Simulation summary

Compound	Symmetry	Case	Method	Remark	ΔHf [eV per atom]
Pd2Ni	Pnma	spins ferromagnetic	r²SCAN-L	doubtful: it includes the strain energy of another functional's geometry	0.03
YGaN2	R-3m	-	SevenNet-0 (machine-learned potential)	-	-0.82
SnGeSc4S8	R3m	-	PBEsol	-	-1.41
Li8AgAuBr6	Immm	-	PET-OMAD-S (machine-learned potential)	-	-1.18
HfTiRuCo	P4mm	-	TM	-	-0.54
carbon diselenide	R-3c	-	vdW-DF2	-	0.51
TiSn2PtSe8	Cm	-	rev-vdW-DF2	-	-0.53
NbTiSn2Se8	C2/m	-	PET-OMat-S (machine-learned potential)	-	-0.61
Y2SSe2	R3m	-	r²SCAN+rVV10	-	-2.22
C8H5ClP4	P-1	-	LDA	doubtful: it includes the strain energy of another functional's geometry	0.20
Nb5C4N	R-3m	-	OFR2	-	-0.81
Zr2Co2Ag	P4/mbm	-	PET-OMat-S (machine-learned potential)	-	-0.26